First-principles data

formula  case  functional  remark  result
free-standing (010) slab of nonpolar orthorhombic (Pbcn) HfO2 with 2 cation layers  bare slab, Miller indices for a 4.9 × 5.7 × 5.2 Å cell  HSE06 on r2SCAN+rVV10 geometries  this method missed its lab check; the k-mesh can miss a band edge  ionisation energy (from the bulk band edge, mean of both faces) 8.61 eV
unsupported 8-cation-layer (110) slab cleaved from ferroelectric o-ZrO2 (Pca21)  polar axis: c, surface substitution: O by NH, 3 per face, cell area: 37 Å²  one-shot HSE06 on r2SCAN+rVV10 orbitals and geometries  not checked against measurements; sensitive to the arrangement of H; the k-mesh can miss a band edge  ionisation energy (face with the higher vacuum level) 5.96 eV; ionisation energy (face with the lower vacuum level) 5.50 eV; electron affinity (face with the higher vacuum level) 1.30 eV; electron affinity (face with the lower vacuum level) 0.84 eV; calculated band gap (counting any surface states) 4.7 eV